RPBE//r2SCAN+rVV10 run on Ge(100) 2×1 with both atoms of every dimer bearing one H, after 2.3 HF per nm² have adsorbed, A = 1.28 nm² per surface cell (remark: a rebuilt layer, which a real surface needn't reach; r2SCAN+rVV10 missed its lab check on level shifts) finished: surface-modification-induced change in vacuum level relative to the electrostatic potential at the slab center = 0.44 eV
r2SCAN+rVV10 run on hydroxylated (001)-oriented monoclinic HfO2 with 7.6 bridging OH nm⁻², plus 0.9 adsorbed HCl nm⁻², A = 1.05 nm² per surface cell finished: surface-modification-induced change in vacuum level relative to the electrostatic potential at the slab center = -0.02 eV
r2SCAN+rVV10 run on reconstructed bare β-Si3N4(0001) after substitution of Br for N (2.7 N sites per nm², 3 Br per site), A = 1.50 nm² per surface cell (remark: a rebuilt layer, which a real surface needn't reach) finished: surface-modification-induced change in vacuum level relative to the electrostatic potential at the slab center = 0.03 eV
rev-vdW-DF2//r2SCAN+rVV10 run on F-covered Si(111) at 11.7 F atoms/nm², starting from the clean (2×2) reconstruction with adatoms and rest atoms, A = 1.53 nm² per surface cell (remark: a rebuilt layer, which a real surface needn't reach; r2SCAN+rVV10 missed its lab check on level shifts) finished: surface-modification-induced change in vacuum level relative to the electrostatic potential at the slab center = 1.62 eV
HSE06//r2SCAN+rVV10 run on AlN(0001) surface precovered with 3/4 ML NH2 and 1/4 ML NH3 atop Al, with 1.0 HCl per nm² then adsorbed, A = 1.00 nm² per surface cell (remark: a rebuilt layer, which a real surface needn't reach; the polar slab has an unscreened field) finished: surface-modification-induced change in vacuum level relative to the electrostatic potential at the slab center = 0.75 eV
HSE06//r2SCAN+rVV10 run on GaN(0001), with OH on three in four of the top Ga atoms and H2O on the rest, after adsorbing 7.6 HF per nm², 1.05 nm² cell (remark: a rebuilt layer, which a real surface needn't reach; the polar slab has an unscreened field; the starting surface has a lower form) finished: surface-modification-induced change in vacuum level relative to the electrostatic potential at the slab center = 0.76 eV
r2SCAN+rVV10 run on initially bare rutile GeO2(110), after adsorbing 3.7 HF per nm², 1.07 nm² cell (remark: sensitive to the slab's thickness) finished: surface-modification-induced change in vacuum level relative to the electrostatic potential at the slab center = -0.22 eV
r2SCAN+rVV10 run on initially bare 4H-SiC(11-20), after adsorbing 7.5 HF per nm², 1.07 nm² cell (remark: this method missed its lab check on level shifts) finished: surface-modification-induced change in vacuum level relative to the electrostatic potential at the slab center = 0.37 eV
rev-vdW-DF2//r2SCAN+rVV10 run on initially bare rutile SnO2(110) surface at HF coverage of 7.0 nm⁻², A = 1.29 nm² per surface cell (remark: sensitive to the slab's thickness) finished: surface-modification-induced change in vacuum level relative to the electrostatic potential at the slab center = 0.49 eV
r2SCAN+rVV10 run on rearranged configuration of a-SiO2 with free surface OH after HF adsorption at 0.7 molecules/nm², A = 1.45 nm² per surface cell (remark: a rebuilt layer, which a real surface needn't reach; one patch of a glass that a learned potential made) finished: surface-modification-induced change in vacuum level relative to the electrostatic potential at the slab center = 0.08 eV
r2SCAN+rVV10 run on diamond(111), with one H on each top C atom, after adsorbing 6.8 HF per nm², A = 0.88 nm² per surface cell (remark: a rebuilt layer, which a real surface needn't reach; this method missed its lab check on level shifts) finished: surface-modification-induced change in vacuum level relative to the electrostatic potential at the slab center = 0.94 eV
HSE06//r2SCAN+rVV10 run on initially bare MgO(100), after replacing 11.4 O per nm² by S, 1.41 nm² cell (remark: a rebuilt layer, which a real surface needn't reach; the slab may be too thin) finished: surface-modification-induced change in vacuum level relative to the electrostatic potential at the slab center = 2.43 eV